{"formula": "extra Mn atom in fluorosilicate glass (SiOF) with 7% F", "case": "charge 0, mean over cells", "xc": "r2SCAN meta-GGA", "remark": "the glass is a bond-switching model", "Q_Bader(Mn) at the initial minimum of the migration path [e]": 1.25, "M_tot (initial state of migration) [μB]": 5, "closest-atom distance from Mn at the starting site for migration [Å]": 1.84, "deformation energy of the glass, initial site of the hop [eV]": 7.61}